Calculated properties

With DD-RSH-CAM, we obtain for Ni$_{In}$ in InSb (remark: this charge state isn't settled) a distance from the Ni atom to its nearest neighbour, Sb (charge -1) of 2.67 Å and a displacement of the Ni atom from the lattice site (charge -1) of 0.05 Å.

Calculations on Ni$_{Al}$ in AlSb with r²SCAN+rVV10 (remark: this charge state isn't settled) yield a distance from the Ni atom to its nearest neighbour, Sb (charge +1) of 2.46 Å and a displacement of the Ni atom from the lattice site (charge +1) of 0.14 Å.